Computed values

Calculations on Rh2Co in P-3m1 with PET-OMat-S (machine-learned potential) yield an isotropic shear modulus μ (Hill approximation) of 123.2 GPa, an E_VRH of 311.8 GPa, an elastic tensor component C11 of 419.2 GPa, an elastic tensor component C12 of 139.7 GPa, an elastic tensor component C13 of 113.8 GPa and an elastic tensor component C33 of 422.9 GPa.
Calculations on Y2ScAg3S6 in P31m with HSE06 yield an isotropic shear modulus μ (Hill approximation) of 21.06 GPa, an E_VRH of 56.94 GPa, an excess enthalpy over a mechanical mixture of P3m1 YAgS2 and P3m1 ScAgS2 of 7.128 meV/atom, a Poisson's ratio (Voigt–Reuss–Hill average) of 0.352, a longitudinal sound speed in the polycrystalline material of 4.516 km s⁻¹ and a polycrystalline transverse sound velocity of 2.161 km s⁻¹.
Calculations on Cu4CoSn2S7 in C2 with GGA-PBEsol (remark: not the ground state) yield an isotropic shear modulus μ (Hill approximation) of 29.31 GPa, an E_VRH of 78.51 GPa, a largest normal-mode wavenumber at the simulation cell's Brillouin-zone center of 341.8 cm-1, a maximum spin magnetic moment on a single atom of 1.902 μB, a Poisson's ratio (Voigt–Reuss–Hill average) of 0.339 and a longitudinal sound speed in the polycrystalline material of 4.995 km s⁻¹.
With EAM (force field), we obtain for Mg2Pd2Ag3Au9 in C2 an isotropic shear modulus μ (Hill approximation) of 28.97 GPa, an E_VRH of 80.84 GPa, a largest normal-mode wavenumber at the simulation cell's Brillouin-zone center of 307.2 cm-1, an excess enthalpy over a mechanical mixture of I4/mmm MgPdAu6 and I4/mmm MgPdAg6 of -2.791 meV/atom, a Poisson's ratio (Voigt–Reuss–Hill average) of 0.395 and a longitudinal sound speed in the polycrystalline material of 3.408 km s⁻¹.
Calculations on La4PtSeTe2 in Imma with PET-MAD-S 1.6 (machine-learned potential) yield an isotropic shear modulus μ (Hill approximation) of 26.25 GPa, an E_VRH of 68.52 GPa, a largest normal-mode wavenumber at the simulation cell's Brillouin-zone center of 167.1 cm-1, a Poisson's ratio (Voigt–Reuss–Hill average) of 0.305, a longitudinal sound speed in the polycrystalline material of 3.607 km s⁻¹ and a polycrystalline transverse sound velocity of 1.911 km s⁻¹.
Calculations on La2S2Po in P-3m1 with SOGGA yield an isotropic shear modulus μ (Hill approximation) of 24.34 GPa, an E_VRH of 64.00 GPa, an elastic tensor component C11 of 87.22 GPa and an elastic tensor component C12 of 52.09 GPa.
Calculations on BaSr8As6 in R-3 with PET-OMAD-S (machine-learned potential) yield an isotropic shear modulus μ (Hill approximation) of 16.28 GPa, an E_VRH of 41.92 GPa, an elastic tensor component C11 of 66.70 GPa, an elastic tensor component C12 of 29.20 GPa, an elastic tensor component C13 of 28.58 GPa and an elastic tensor component C33 of 28.46 GPa.
Calculations on Mn4NiAuN2 in P-6m2 with r²SCAN (remark: doubtful) yield an isotropic shear modulus μ (Hill approximation) of 97.18 GPa, an E_VRH of 233.1 GPa, an elastic tensor component C11 of 251.1 GPa, an elastic tensor component C12 of 50.95 GPa, an elastic tensor component C13 of 69.54 GPa and an elastic tensor component C33 of 285.2 GPa.
Calculations on Sc2SbTe in R3m with PET-OMat-S (machine-learned potential) yield an isotropic shear modulus μ (Hill approximation) of 32.22 GPa, an E_VRH of 82.31 GPa, an elastic tensor component C11 of 95.64 GPa, an elastic tensor component C12 of 35.52 GPa, an elastic tensor component C13 of 47.48 GPa and an elastic tensor component C33 of 105.4 GPa.
With MACE-MPA-0+D3(BJ) (machine-learned potential), we obtain for CaMgP2Te6 in R3 an isotropic shear modulus μ (Hill approximation) of 13.26 GPa, an E_VRH of 33.66 GPa, an elastic tensor component C11 of 53.89 GPa, an elastic tensor component C12 of 18.94 GPa, an elastic tensor component C13 of 13.88 GPa and an elastic tensor component C33 of 29.08 GPa.
Calculations on BaNiO2 in P3_121 with GGA-PBEsol yield an isotropic shear modulus μ (Hill approximation) of 31.98 GPa, an E_VRH of 86.56 GPa, an elastic tensor component C11 of 133.8 GPa, an elastic tensor component C12 of 80.93 GPa, an elastic tensor component C13 of 78.72 GPa and an elastic tensor component C33 of 139.9 GPa.
With PET-OMAD-S (machine-learned potential), we obtain for Sc2CuGa3 in P3m1 an isotropic shear modulus μ (Hill approximation) of 62.83 GPa, an E_VRH of 152.4 GPa, an elastic tensor component C11 of 180.2 GPa, an elastic tensor component C12 of 67.86 GPa, an elastic tensor component C13 of 41.20 GPa and an elastic tensor component C33 of 144.3 GPa.
With PET-OMat-S (machine-learned potential), we obtain for Nb3GaC in Cmcm an isotropic shear modulus μ (Hill approximation) of 90.31 GPa, an E_VRH of 232.2 GPa, a Poisson's ratio (Voigt–Reuss–Hill average) of 0.286, a longitudinal sound speed in the polycrystalline material of 6.170 km s⁻¹, a polycrystalline transverse sound velocity of 3.380 km s⁻¹ and a Debye characteristic temperature from elastic data of 453.5 K.
With rev-vdW-DF2, we obtain for ordered Cd0.5Hg0.5VO3 in P1 an isotropic shear modulus μ (Hill approximation) of 14.53 GPa, an E_VRH of 39.75 GPa, a largest normal-mode wavenumber at the simulation cell's Brillouin-zone center of 967.7 cm-1, a Poisson's ratio (Voigt–Reuss–Hill average) of 0.368, a longitudinal sound speed in the polycrystalline material of 3.539 km s⁻¹ and a polycrystalline transverse sound velocity of 1.618 km s⁻¹.
With rVV10, we obtain for CoAsO4 in C2/m an isotropic shear modulus μ (Hill approximation) of 52.88 GPa, an E_VRH of 129.9 GPa and a Poisson's ratio (Voigt–Reuss–Hill average) of 0.228.
Calculations on Ta2Ir5RuSi4 in I4/mmm with GGA-PBEsol yield an isotropic shear modulus μ (Hill approximation) of 132.6 GPa, an E_VRH of 345.1 GPa, a largest normal-mode wavenumber at the simulation cell's Brillouin-zone center of 442.1 cm-1, an excess enthalpy over a mechanical mixture of P4/mmm TaRu3Si2 and P4/mmm TaIr3Si2 of -66.91 meV/atom, a Poisson's ratio (Voigt–Reuss–Hill average) of 0.301 and a longitudinal sound speed in the polycrystalline material of 5.474 km s⁻¹.